First-principles data

## α-cristobalite SiO2(101) with 4.9 single silanols per nm², Hf atom (in Cl2HHf; bonded to H and 2 Cl, and to 2 O of the surface) of the adsorbed product of the step O-HfCl3* + H2 → O-HfHCl2* + HCl (earlier: HfCl4 binds at O-H and loses Cl as HCl), coverage 0.61 per nm²
r2SCAN ΔSCF on r2SCAN+rVV10 geometries results
remark: its lab check passed, but had no case like this; its calibration, in a metal, may not carry over; the product may have lower forms; less sure for a transition metal in a compound
core-level Hf 4f7/2 binding energy (from the vacuum level of the adsorbate-free surface, calibrated to one measured line): 22.78 eV

## 4H-SiC, Fᵢ-Vac_Si, 4H polytype, charge -2, spin 1/2, on the quasi-cubic site of Si, about Cs symmetry, nucleus: Si with 4 C at 1.82 to 1.90 Å, 1.82 Å from the atom with the most spin, mean of 2 alike
HSE results
remark: the isotropic part lacks core polarization
principal ²⁹Si hyperfine value (smallest in size): 31.6 MHz
principal ²⁹Si hyperfine value (middle in size): 32.1 MHz
principal ²⁹Si hyperfine value (largest in size): 33.7 MHz

## amorphous Al2O3 with 7.2 F per nm², reaction Al* + 3 F* + 2 NH3(g) → Al vacancy + AlF3(NH3)2(g) at a top Al atom (originally bonded to 2 O and 2 F), 1.11 nm² cell
rev-vdW-DF2//r2SCAN+rVV10 results
remark: not checked against measurements; one patch of a glass that a learned potential made; the surface is metastable, as it has a lower form
overall reaction energy per atom removed: 0.21 eV

## gaseous C2H6, 10 Pa in 100 Pa of N2
unimolecular rate theory on r2SCAN-D4//PBE0-D3(BJ) results
remark: the same calculation in ωB97M-V missed its lab check on main-group rates; faster routes may be missing
log10 of an upper bound on the total one-step unimolecular decomposition rate in s⁻¹ (100 °C): -30.7
log10 of an upper bound on the total one-step unimolecular decomposition rate in s⁻¹ (200 °C): -20.9
log10 of an upper bound on the total one-step unimolecular decomposition rate in s⁻¹ (300 °C): -14.6
log10 of an upper bound on the total one-step unimolecular decomposition rate in s⁻¹ (400 °C): -10.2
temperature at which an upper bound on the total one-step unimolecular decomposition rate reaches 0.01 s⁻¹: 745 °C

## gas-phase dissociative electron attachment e⁻ + SiCl(NHMe) → Si(NHMe) + Cl⁻
CCSD(T)//ωB97X-D3(BJ) results
remark: not checked against measurements
thermochemical threshold energy at 0 K: 0.95 eV

## amorphous InGaZnO4 (cooled at 3 K/ps), Ga atom (neighbours O at 1.81, 1.82, 1.88 and 1.92 Å; nearest metal Zn at 3.05 Å; 2.86 Å from the defect) at interstitial H (charge +1; as a hydroxyl; nearest metals Zn at 2.5 Å, In at 2.6 Å, Ga at 2.9 Å, Zn at 2.9 Å and Zn at 3.1 Å)
r²SCAN results
remark: not checked against measurements; a learned potential made the glass; includes a lasting rearrangement of the glass; without the cell's charged background, about 0.2 eV higher per unit of positive charge; with the core hole its sign may differ
initial-state Ga 1s binding-energy shift (relative to its element's mean in the defect-free film): 0.05 eV
initial-state Ga 1s binding-energy shift (relative to the same atom without the defect): -0.16 eV

## gas-phase reaction SiMe3(OEt) + HF → SiMe3F + EtOH
transition-state theory on r2SCAN-D4//PBE0-D3(BJ) results
remark: not checked against measurements; the barrier from the reactants' complex may be much higher
log10 of the rate per molecule in s⁻¹ under 100 Pa of the co-reactant (200 °C): -4.5
log10 of the rate per molecule in s⁻¹ under 100 Pa of the co-reactant (300 °C): -3.3
log10 of the rate per molecule in s⁻¹ under 100 Pa of the co-reactant (400 °C): -2.5

## individual Nb adatom on top of the second pseudomorphic Nb layer on Ta(110)
r2SCAN+rVV10 results
remark: functionals disagree on its spin; the added element's arrangement is assumed
distance to the nearest Nb atom (at its lowest site): 2.53 Å
height above the clean surface's outermost atom (at its lowest site): 1.80 Å
Bader charge (at its lowest site): -0.10 e
magnitude of its Hirshfeld spin moment (at its lowest site): 1.13 μB

## gas-phase reaction SiH3(NEt2) → SiH3(NHEt) + C2H4
transition-state theory on r2SCAN-D4//PBE0-D3(BJ) results
remark: not checked against measurements
log10 of the high-pressure rate constant in s⁻¹ (200 °C): -17.4
log10 of the high-pressure rate constant in s⁻¹ (300 °C): -12.0
log10 of the high-pressure rate constant in s⁻¹ (400 °C): -8.2

## bare (111) face of copper, reaction Ru(tmm)(CO)3 → Ru(tmm)(CO)2* + CO* (Ru(tmm)(CO)3 = tricarbonyl(trimethylenemethane)ruthenium) at a full inhibitor layer of ethanol (bound by EtOH → C2H5O* + ½ H2; 4.7 per nm²), less one molecule per cell,, 1.48 nm² cell, gas at 10 Pa
transition-state theory on rev-vdW-DF2//r2SCAN+rVV10 results
remark: not checked against measurements; from a constrained structure, not a true saddle; the inhibitors move aside, over an unknown barrier; the product can fall back, so it assumes a further step that takes 1 s; the top may be a constrained point on the way into the layer; with estimated vibrations
log10 of the net rate per site in s⁻¹, ignoring competing reactions (150 °C): -13.0
log10 of the net rate per site in s⁻¹, ignoring competing reactions (250 °C): -13.1
log10 of the net rate per site in s⁻¹, ignoring competing reactions (350 °C): -13.1

## transition state of the gas-phase reaction Ru(tmm)(CO)2 + C6H5OH → RuH(OC6H5)(tmm)(CO)2, triplet path; second reactant: a molecular model of a phenolic hydroxyl; surface modeled: an oxidised carbon mask, or a resist; tmm: trimethylenemethane
ωB97X-D3(BJ) results
H-O distance (breaking bond): 1.45 Å
H-O Mayer bond order (breaking bond): 0.34
Ru-H distance (forming bond): 1.70 Å
Ru-H Mayer bond order (forming bond): 0.54
Ru-O distance (forming bond): 2.13 Å
Ru-O Mayer bond order (forming bond): 0.36

## CsCl-type NiAl(110) / 4 atomic planes of Mo2N (fcc metal with ordered N in half of its octahedral holes)(001) / CsCl-type NiAl(110) junction, listed from the bottom up, matched at 3:2:3 surface cells, strained by up to 3.2%, each crystal's close-packed rows turned from the last one's by 11° then 11°
r²SCAN results
remark: this method missed its lab check; an idealized interface
work of adhesion (between the Mo2N and the upper NiAl): 2.32 J/m²